First-principles data

crystal & space group & system & theory & remark & three-axis-averaged transverse orbital Δρ/ρ(0) at Bℓ = 100 T nm (ℓ the mean free path) [%] & three-axis-averaged transverse orbital Δρ/ρ(0) at Bℓ = 1000 T nm (ℓ the mean free path) [%] & longitudinal orbital magnetoresistance Δρ/ρ at Bℓ = 100 T nm, averaged over three axes [%] & longitudinal orbital magnetoresistance Δρ/ρ at Bℓ = 1000 T nm, averaged over three axes [%] \\
\hline
ullmannite-type NiSbSe & - & after r2SCAN structural relaxation & LAK + Boltzmann transport with a constant mean free path & not checked against measurements & 1.1 & 50 & 0.73 & 24 \\
B$_{6}$Ta$_{5}$ & Cmmm & r2SCAN cell and atomic positions, with b > c > a & HSE06 + Boltzmann transport with a constant mean free path & not checked against measurements & 1.9 & 52 & 0.67 & 13 \\